Computed values

When ZrCuSi2 [P4/nmm] (-3% biaxial strain in the (001) plane, other dimensions held) is calculated with LDA (VWN), the density of states within about 0.2 eV of the Fermi level is 0.395 states/eV per atom.

When Bi2 Ga1 Hg1 Zn1 [P2/m] is calculated with DFT-r2SCAN, the density of states within about 0.2 eV of the Fermi level is 0.419 states/eV per atom.

When LiHfZr2 [Pmm2] (at 6 GPa) is calculated with DFT-r2SCAN, the density of states within about 0.2 eV of the Fermi level is 1.014 states/eV per atom and the mean Fermi velocity is 2.718 10⁵ m/s.

When Co1 Ir1 [R3̄m] (uniaxially strained by +1.6% along [112̄0]) is calculated with AM05 (remark: not the ground state), the density of states within about 0.2 eV of the Fermi level is 1.386 states/eV per atom, the mean Fermi velocity is 3.966 10⁵ m/s, the spin polarisation near the Fermi level is -7.21 %, the largest spin moment on one atom is 1.327 μB, the energy relative to the unstrained cell is 4.647 meV/atom and the uniaxial stress, positive in tension is 7.393 GPa.

We ran optB88-vdW on Ga3 Y1 [Pm3̄m] (using the YAl₃ cell parameters) and found that its density of states within about 0.2 eV of the Fermi level is 0.421 states/eV per atom, its shear modulus (Hill average) is 36.30 GPa, its Young's modulus (Hill average) is 92.66 GPa, its elastic constant C11 is 117.0 GPa, its elastic constant C12 is 44.95 GPa and its elastic constant C44 is 36.47 GPa.

We ran rSCAN on NiSi2 [Fm-3m] and found that its density of states within about 0.2 eV of the Fermi level is 0.273 states/eV per atom and its mean Fermi velocity is 6.787 10⁵ m/s.

We ran DFT-PBEsol on Cl6 P1 Rb1 Sn2 [P4/mmm] (-1.2% (100) biaxial strain) and found that its density of states within about 0.2 eV of the Fermi level is 1.385 states/eV per atom, its energy relative to the unstrained cell is 2.010 meV/atom and its mean in-plane stress, positive in tension is -0.913 GPa.

When Br1 P2 S4 Sc1 [P4/mmm] is calculated with SCAN, the density of states within about 0.2 eV of the Fermi level is 0.264 states/eV per atom.

When hexagonal close-packed Re (uniaxial ε_[11̄00] = +1.6%, ε_⊥ = 0) is calculated with DFT (LDA), the density of states within about 0.2 eV of the Fermi level is 0.850 states/eV per atom.

We ran rSCAN on Ba1 O6 Ru2 Sr1 [Imm2] and found that its density of states within about 0.2 eV of the Fermi level is 0.242 states/eV per atom, its spin polarisation near the Fermi level is -84.67 % and its largest spin moment on one atom is 1.402 μB.

We ran DFT-PBE on Au1 Ni2 Pd1 [I4̄m2] and found that its density of states within about 0.2 eV of the Fermi level is 1.515 states/eV per atom, its mean Fermi velocity is 2.283 10⁵ m/s, its spin polarisation near the Fermi level is -76.17 % and its largest spin moment on one atom is 0.652 μB.

When Si6 V1 W2 [Fmmm] is calculated with DFT-PBE, the density of states within about 0.2 eV of the Fermi level is 0.321 states/eV per atom.